Computed values

Q: What does HSE give for AlGaS2Te (Pmm2) (+3% shear strain between [100] and [001])?
A: The theoretical E$_{g}$ is 3.2 eV.

Q: What does HSE give for ZnGaSnBi$_{3}$ (Imm2, no. 44) (shear strain of +2.25% between the [001] and [100] directions)?
A: The density of states within about 0.2 eV of the Fermi energy is 0.072 states/eV per atom, the energy relative to the unstrained structure is 1.368 meV atom⁻¹ and the σ$_{shear}$ is 0.574 GPa.

Q: What does MACE-MPA-0 (machine-learned potential) give for Mg$_{2}$Zn$_{3}$O$_{5}$ (Imm2, no. 44)?
A: The bulk modulus is 123 GPa.

Q: What does MACE-MPA-0 (machine-learned potential) give for LaSc$_{3}$As$_{4}$Se$_{4}$ (Pm, no. 6)?
A: The bulk modulus is 67 GPa.

Task: estimate the GGA-PBEsol result for Mn$_{2}$CoGe (P4/mmm, no. 123) (ε$_{biax}$ = +3% in the (001) plane) (remark: doubtful).
Answer: magnetocrystalline anisotropy per atom (positive favours an easy axis over an easy plane) 0.111 meV atom⁻¹ and magnetocrystalline anisotropy energy per unit volume (positive values favor an easy axis) 1.496 MJ/m³

Task: estimate the r²SCAN result for CrCu5 (C2/m).
Answer: theoretical E$_{g}$ 0.0 eV

Q: What does GGA-PBEsol give for Hf$_{2}$NbMn$_{3}$ (R$\bar{3}$m, no. 166)?
A: The density of states within about 0.2 eV of the Fermi energy is 0.934 states/eV per atom, the electron spin polarization in an energy window around E$_{F}$ is 30.76 %, the isotropic shear modulus μ (Hill approximation) is 55.94 GPa, the VRH Young's modulus is 152.4 GPa, the elastic constant C$_{11}$ is 254.6 GPa and the elastic constant C$_{12}$ is 136.9 GPa.

Task: estimate the PBEsol+SOC result for Ce2Cu2Cd (Immm).
Answer: net spin moment 0.3 μB/atom

Task: estimate the HSE result for Mg$_{2}$CdS$_{2}$Te (Cmc2$_{1}$, no. 36) (ε$_{biax}$ = +4.5% in the (001) plane).
Answer: average volume per atom 28 Å³/atom

Q: What does HSE give for HfZrTi$_{2}$Ni$_{2}$Ru$_{2}$ (P$\bar{4}$m2, no. 115)?
A: The formation energy is -0.5 eV per atom.

Task: estimate the r²SCAN result for a sheet of BiOI (+2.25% biaxial strain in its plane).
Answer: mean distance to the closest neighbouring atom 2.720 angstrom, separation of the outermost nuclei along the surface normal 6.028 angstrom, distance from bismuth to the closest atom in its first coordination shell 2.368 angstrom and longest Bi–X distance (X = first-shell neighbor) 2.368 angstrom

Q: What does rev-vdW-DF2 give for La$_{2}$RhIn$_{4}$Pb$_{2}$ (I4/mmm, no. 139)?
A: The density of states within about 0.2 eV of the Fermi energy is 0.469 states/eV per atom.

Task: estimate the OFR2 result for NbW7 (P4/mmm) (at 16 GPa).
Answer: theoretical E$_{g}$ 0.0 eV

Task: estimate the GGA-PBEsol result for YPd$_{5}$Al$_{4}$ (P4/mmm, no. 123) (uniaxial strain ∥ [100]: -1.5%).
Answer: density of states within about 0.2 eV of the Fermi energy 0.401 states/eV per atom

Q: What does PET-MAD-S 1.6 (machine-learned potential) give for Ti$_{4}$NbMo$_{3}$Fe$_{4}$ (P2/m, no. 10)?
A: The average volume per atom is 15 Å³/atom.

Task: estimate the r²SCAN result for InTe$_{2}$ (C2/m, no. 12) (remark: doubtful: it relaxed to a cell whose proportions differ from the given one's by over 8%).
Answer: average volume per atom 34 Å³/atom

Q: What does HSE give for Na2AgAuSe2 (P-6m2)?
A: The density of states within about 0.2 eV of the Fermi energy is 0.026 states/eV per atom, the elastic constant C$_{11}$ is 76.82 GPa, the elastic constant C$_{12}$ is 91.65 GPa, the elastic constant C$_{13}$ is 13.65 GPa, the elastic constant C$_{33}$ is 28.68 GPa and the elastic constant C$_{44}$ is 7.88 GPa.

Task: estimate the PBEsol+SOC result for MnCoSn (I4mm, no. 107).
Answer: density of states within about 0.2 eV of the Fermi energy 1.024 states/eV per atom, highest spin moment of any atom 3.109 μB and max. abs. orbital moment on a single atom 0.072 μB

Task: estimate the PBEsol+DMFT result for H2Mn2O3 (P-3m1) (remark: not the ground state).
Answer: long-time d-shell moment in the paramagnet (maximum over sites) 4.858 μB and instantaneous d-shell moment (maximum over sites) 4.872 μB

Task: estimate the LDA result for GeAsSe (Pnna, no. 52) (uniaxial strain ∥ [100]: +4.5%).
Answer: theoretical E$_{g}$^dir 1.273 eV

Q: What does HSE give for Ba$_{2}$MgAgAl$_{4}$ (C2/m, no. 12)?
A: The average volume per atom is 29 Å³/atom.

Q: What does GGA-PBEsol give for MgCd$_{2}$Se$_{3}$ (P3m1, no. 156)?
A: The lowest Γ-point phonon frequency excluding acoustic modes (imaginary reported as negative) is 29.68 cm⁻¹.

Q: What does LDA give for NbMo4Co (F-43m) (on the lattice of NbFe4Co)?
A: The density of states within about 0.2 eV of the Fermi energy is 0.965 states/eV per atom.

Task: estimate the r2SCAN-L result for Au$_{3}$TaTe$_{4}$ (P$\bar{4}$2m, no. 111) ((001) in-plane biaxial strain of +2%, no out-of-plane cell relaxation).
Answer: theoretical E$_{g}$ 0.0 eV